| crystal | space group | case | theory | d_min(N–O), q = +5 [Å] | d_min(N–O), q = +3 [Å] | d_min(N–O), q = 0 [Å] | d_min(N–O), q = -1 [Å] | d_min(N–Ta), q = -3 [Å] |
|---|---|---|---|---|---|---|---|---|
| Aurivillius-phase Bi₂O₉SrTa₂ | Cmc2₁ | Nᵢ | HSE06 | 1.22 | 1.23 | 1.33 | 1.44 | 2.07 |